Simulation summary

Compound, Symmetry, Method, Net moment [μB per atom]
monoclinic CuPuCl₄, C2/c, r²SCAN+rVV10, 0.83
La2PaPuN6, P21/c, r2SCAN, 0.00
monoclinic Ge₂VBr₆, C2/m, r²SCAN+U+rVV10, 0.33
NaUI6, C2, r²SCAN+U, 0.00
cubic MoMnIrGe, F4̄3m, r2SCAN, 0.52
orthorhombic Y₃PdN, Cmcm, r2SCAN, 0.11
monoclinic AgMg(SO₄)₂, C2/m, r2SCAN, 0.00
monoclinic Cs₂Hg₂UTe₄, P2/m, r²SCAN+rVV10, 0.22